{"compound": "gaseous Sn(OH)(Me-amd)", "system": "name: (N,N'-dimethylacetamidinato)(hydroxo)tin", "method": "ωB97M-V//ωB97X-D3(BJ)", "Sn 5p component of the MO hosting the attached electron after anion rearrangement [%]": 90, "O 2p component of the MO hosting the attached electron after anion rearrangement [%]": 4, "⟨r²⟩^(1/2) of the extra electron's orbital in the rearranged anion [Å]": 2.2}